First-principles data

With B3LYP-D4/C-PCM with no outer waters, we obtain for C7H6O3 in water (singlet, protonated at carboxyl O and phenolic O; ligand, in any protonation state: salicylate) a highest harmonic wavenumber of 3703 cm-1. Calculations on aqueous-phase [Cu(HO2)(H2O)4]+ (square pyramidal, doublet, ligand bound by 1 O, protonated at O; ligand, in any protonation state: peroxide) with B3LYP-D4/C-PCM with no outer waters yield a highest harmonic wavenumber of 3836 cm-1. With B3LYP-D4/C-PCM with no outer waters, we obtain for the aqueous [SbOF2(OH)3]²⁻ ion (octahedral, spin multiplicity 1) a highest harmonic wavenumber of 3782 cm-1. Calculations on [Cu(CN)4]³⁻(aq) (tetrahedral, singlet, ligand bound by 4 C; ligand, in any protonation state: cyanide) with B3LYP-D4/C-PCM with no outer waters yield a highest harmonic wavenumber of 2182 cm-1. Calculations on [WF6(OH)]⁻(aq) (capped octahedral, singlet) with B3LYP-D4/C-PCM with no outer waters yield a highest harmonic wavenumber of 3740 cm-1. Calculations on aqueous-phase [Cr(HO2)(H2O)5]2+ (octahedral, quartet, ligand bound by 1 O, protonated at O; ligand, in any protonation state: peroxide) with B3LYP-D4/C-PCM with no outer waters yield a highest harmonic wavenumber of 3800 cm-1. With B3LYP-D4/C-PCM with no outer waters, we obtain for the aqueous [MoOF5(OH)]²⁻ ion (pentagonal-bipyramidal geometry, singlet state) a highest harmonic wavenumber of 3755 cm-1. Calculations on [MnCl4(H2O)2]⁻(aq) (octahedral, S = 2) with B3LYP-D4/C-PCM with no outer waters yield a highest harmonic wavenumber of 3830 cm-1.